Computed values

MACE-MPA-0 (machine-learned potential) predicts that Hf₃Ti₂In (Cmmm) has a lowest zone-center optical phonon frequency (negative if imaginary) of 77.35 cm⁻¹. PBEsol gives Cu3Au-type Ni₃Sn (+1.6% [001] uniaxial strain) a lowest zone-center optical phonon frequency (negative if imaginary) of 139.5 cm⁻¹. PBEsol predicts that Ca₄AuCu (I422) ((001) biaxial strain, ε = -1%) has a lowest zone-center optical phonon frequency (negative if imaginary) of -38.88 cm⁻¹. PET-OMAD-S (machine-learned potential) gives AgSn₂ (Fm3̄m) (+1.6% biaxial strain in (111), no Poisson relaxation) a lowest zone-center optical phonon frequency (negative if imaginary) of 89.46 cm⁻¹.